Calculated properties

Crystal & Symmetry & Method & Strongest infrared line wavenumber [cm^-1] & IR intensity of the most intense mode [km/mol] & Summed IR intensity ΣI_IR [km/mol] & max. polar LO freq. [cm^-1] \\
\hline
CoAlW$_{2}$O$_{8}$ & P$\bar{1}$ & r2SCAN+U and HSE06 & 694 & 1753 & 13399 & 900 \\
Ta$_{2}$Pt$_{3}$S$_{8}$ & Pbam & DFT (r2SCAN) & 295 & 391 & 1096 & 401 \\
BGGSe & P1 & r2SCAN+rVV10 and r2SCAN & 252 & 342 & 1867 & 302 \\
KSn$_{2}$Br$_{5}$ & I4/mcm & r2SCAN+rVV10 and r2SCAN & 17 & 730 & 1347 & 187 \\